Simulation summary

## free-standing (110) slab of monoclinic (P21/c) ZrO$_{2}$ with 8 cation layers, 2×1 cell, bare
r²SCAN+rVV10 results
remark: this method missed its lab check
deviation of the cation interplanar spacing d_1,2 from its bulk value (planes indexed from the surface, averaged over the two film surfaces): -16.5 %
deviation of the cation interplanar spacing d_2,3 from its bulk value (planes indexed from the surface, averaged over the two film surfaces): 7.5 %
deviation of the cation interplanar spacing d_3,4 from its bulk value (planes indexed from the surface, averaged over the two film surfaces): -5.4 %
deviation of the cation interplanar spacing d_4,5 from its bulk value (planes indexed from the surface, averaged over the two film surfaces): 3.2 %

## baddeleyite-type HfO$_{2}$, Ni interstitial ($\mathrm{Ni_{i}}$), charge +3, spin 1/2, about C1 symmetry, nucleus: Hf with 7 O at 2.02 to 2.23 Å and 1 Ni at 2.56 Å, 2.56 Å from the atom with the most spin
hybrid DFT (HSE06) results
remark: hardly checked against measurements for such a metal; the isotropic part lacks core polarization
isotropic hyperfine coupling constant of ¹⁷⁷Hf: -2.88 MHz
axial part (A∥ − A$_{iso}$)/2 of the ¹⁷⁷Hf hyperfine tensor: -0.38 MHz

## gas-phase reaction HfCp2Cl2 → HfCpCl2 + Cp
ωB97M-V//PBE0-D3(BJ) results
remark: not checked against measurements
enthalpy change for the reaction at 298 K: 388.0 kJ mol⁻¹

## cubic zinc-blende GaN with 8.33% of the cations substituted by Zn and 8.33% by Ti, stress-free, one quasi-random Ga40Zn4Ti4N48 cell
DFT (r2SCAN) results
remark: not checked against measurements
total energy relative to the wurtzite structure: 0.4 meV per formula unit

## dried amorphous SiO2, with strained, exposed Si and 1.4 free OH per nm², reaction [C6H5N]H* + HfCl4 → [C6H5N]HfCl3* + HCl at a full inhibitor layer of aniline (bound by aniline → C6H6N* + H*; 1.4 per nm²), 1.45 nm² cell
HSE06-D3(BJ)//r²SCAN+rVV10 results
remark: not checked against measurements; one patch of a glass that a learned potential made; the slab has a lower form
ΔE$_{rxn}$ (separated reactants → separated products): 0.11 eV

## RuO$_{2}$* → RuO* + O* on Ru(0001) precovered with 3.9 O/nm², 1.02 nm² cell
r²SCAN+rVV10//rev-vdW-DF2 results
remark: the same calculation in rev-vdW-DF2 missed its lab check on clean surfaces' barriers; the layer rearranges into a higher form than its reference, and a lower one may exist; any barrier to entering the layer is left out
transition-state energy referenced to the vapour-phase reactant: -4.12 eV

## gaseous [BH2Me]2
PBE0-D3(BJ) results
d$_{min}$(B-H), central atom to ligand: 1.197 angstrom
longest boron-hydrogen distance from centre to ligand: 1.319 angstrom
B-C bond length (central atom to ligand): 1.573 angstrom
central B atomic charge from intrinsic atomic orbitals: -0.08 e
Bader charge of the central B atom: 1.86 e
d(M···M), M = central atom: 1.772 angstrom

## Al$_{3}$Ti [I4/mmm], Mn on the Al site ($\mathrm{Mn_{Al}}$), the lowest of the inequivalent sites
DFT (r2SCAN) results
remark: not checked against measurements
dissolution energy of Mn with elemental bulk Mn and Al as reference states: 0.71 eV

## amorphous InGaZnO$_{4}$ cooled from the melt at 270 K/ps, O atom (bonded to 1 In, 1 Ga and 1 Zn; to 1 In, 2 Ga and 1 Zn without the defect; 3.89 Å from the defect) at interstitial H (charge -1; as a hydroxyl; nearest metals Zn at 2.6 Å, In at 2.6 Å, In at 2.7 Å, Ga at 3.0 Å and In at 3.4 Å)
HSE06 on r²SCAN geometries results
remark: such values missed their lab check; a learned potential made the glass; metals trap two of the electrons, and in HSE06 such forms are almost never as stable as charge +1; the sign means little, as η is near 1
¹⁷O C_Q: -4.17 MHz

## a free-standing (001) film of 6 cation layers cut from tetragonal (P42/nmc) Hf0.5Zr0.5O2, indexed on a 3.6 × 3.6 × 5.2 Å cell, Hf and Zr in alternate planes, at +1.5% biaxial strain, bare, held to its symmetry
r²SCAN+rVV10 results
remark: the same calculation in HSE06 missed its lab check; keeps its phase only while its symmetry is held; the k-mesh can miss a band edge
ionization energy from the bulk VBM averaged over both surfaces: 8.00 eV

## Mn(CO)₂⁻ formation by electron attachment to gas-phase MnH(CO)₂ with loss of a neutral hydrogen atom
ωB97M-V//ωB97X-D3(BJ) results
remark: not checked against measurements; a ground state's spin is unsure; spin-contaminated
0 K thermochemical threshold energy: 2.03 eV

## adsorbed NH$_{3}$ + adsorbed Cl → adsorbed NH$_{2}$ + adsorbed HCl on Si-terminated CoSi$_{2}$(111)
rev-vdW-DF2 results
remark: not checked against measurements
energy change of the surface reaction, each species adsorbed on its own: 0.73 eV

## C at the asymmetric 104° grain boundary (2 -3 5)/(-1 0 -1) in MnP-type NiSi, lowest arrangement found, 3.16 solute atoms per nm²
RPBE results
remark: not checked against measurements; the solute changed the boundary's structure; a lower structure may exist; may depend on the cell's size
average segregation energy per solute atom relative to the most stable site in bulk NiSi (negative if bound): -1.99 eV

## NNb [P$\bar{6}$m2], Al on the N site ($\mathrm{Al_{N}}$), rich limits set by the pure elements or spontaneous vacancies, ignoring other compounds
RPBE on r²SCAN geometries results
remark: not checked against measurements
E$_{sol}$(Al), Nb-rich, μ_Al = E$_{bulk}$(Al): 5.98 eV
E$_{sol}$(Al), N-rich, μ_Al = E$_{bulk}$(Al): 7.89 eV

## Cu_Ga with added H near the a-Al$_{2}$O$_{3}$/a-InGaZnO$_{4}$ interface, 1.9 Å into the amorphous InGaZnO4 from interface 1
hybrid DFT (HSE06) results
remark: one site in one model; not checked against measurements
DFT reaction energy of passivation against H$_{2}$ molecules, E$_{F}$ at mid-gap in amorphous InGaZnO$_{4}$ (negative values exothermic): -2.35 eV

## gas-phase dissociation TiCl4(PMe3)⁺ → TiCl3(PMe3)⁺ + Cl
ωB97M-V//ωB97X-D3(BJ) results
remark: not checked against measurements
ΔE$_{diss}$(0 K): 1.84 eV